Simulation summary

iridium ditelluride [C2], r2SCAN structure, axes b < a < c; r2SCAN + Boltzmann transport with a constant mean free path (remark: this method missed its lab check; without dispersion, so weakly bound layers or chains may lie too far apart; the mean Hall coefficient's sign depends on the scattering that is assumed; so anisotropic that a polycrystal's value can lie far from the mean); direction-averaged ordinary low-field Hall coefficient R_H at 295 K (negative for electrons) 5.35 ×10⁻¹⁰ m³/C
single Cu adatom on the Mo(110) surface whose outermost layer is one-quarter Sn; r2SCAN+rVV10 (remark: the added element's arrangement is assumed); shortest distance to an Mo atom at the transition state of the lowest-barrier hop 2.38 Å; z_TS − z_top(clean) for the lowest-barrier hop 1.68 Å; Bader charge at the transition state of the lowest-barrier hop -0.12 e; absolute Hirshfeld spin moment of the adatom at the saddle point of the easiest hop 0.00 Bohr magnetons